{"compound": "amorphous HfO2 with a surface fluorine density of 6.7 nm⁻²", "system": "surface F atom (bonded to Hf, and to Al of the adsorbate; 2.2 Å below the adsorbate-free surface's top heavy atom) beside intact adsorbed AlCl3, areal coverage of 0.84 per square nanometer", "method": "r2SCAN ΔSCF on r2SCAN+rVV10 geometries", "remark": "its lab check passed, but had no case like this; one small patch, and a learned potential made the glass; the surface is metastable, as it has a lower form", "core-level F 1s binding energy (from the vacuum level of the adsorbate-free surface, calibrated to one measured line) [eV]": 692.47}
{"compound": "hydroxylated monoclinic ZrO2(-111) surface (4.5 bridging OH/nm²)", "system": "F atom (bonded to Hf; one of 2 alike) of intact adsorbed HfF4, areal coverage of 0.75 per square nanometer", "method": "PBEsol ΔSCF on r2SCAN+rVV10 geometries", "remark": "its lab check passed, but had no case like this; a bond of the surface opens", "core-level F 1s binding energy (from the vacuum level of the adsorbate-free surface, calibrated to one measured line) [eV]": 689.59}